First-principles data

crystal  case  theory  QTAIM charge of the Zr atom [e]  total ligand charge by Bader partitioning [e]  outward displacement of the Zr atom [Å]  d_min(Zr–surface) [Å]  number of surface bonds retained by the Zr atom
β-ZrF4(100) slab  top Zr atom (originally bonded to 6 F) carrying 1 OCH3 (the surface has 1 F fewer), 1.54 nm² surface cell  r2SCAN+rVV10  2.80  -0.48  0.01  2.04  5